{"compound": "4H-SiC", "system": "Si_C-Si_C, 4H polytype, charge +2, Cs symmetry, atom: the defect's Si, with 5 Si as neighbours", "method": "DFT-r2SCAN", "Einstein wavenumber ν̃_E in the stiffest direction with the remaining atoms held fixed [1/cm]": 512, "single-atom vibrational frequency along the axis of intermediate stiffness with all other atoms frozen [1/cm]": 501, "ν̃_E (softest axis, all other atoms fixed) [1/cm]": 327}